Simulation summary

We ran HSE06 on tetragonal yttrium dicarbide [I4/mmm] (-1% isotropic strain within the (001) plane) and found that its lowest zone-center optical phonon frequency (negative if imaginary) is 349.3 cm⁻¹.
We ran HSE06 on Sr2Ga3Ge [Pmm2] and found that its lowest zone-center optical phonon frequency (negative if imaginary) is 56.23 cm⁻¹.
We ran HSE06 on anti-CdCl2-type yttrium hypocarbide (+4.5% [11-20]/[1-100] shear strain) and found that its lowest zone-center optical phonon frequency (negative if imaginary) is 126.5 cm⁻¹.
When Y6WO12 [R-3] (-2.4% axial strain in the [0001] direction) is calculated with PET-MAD-S 1.6 (machine-learned potential), the lowest zone-center optical phonon frequency (negative if imaginary) is 109.0 cm⁻¹.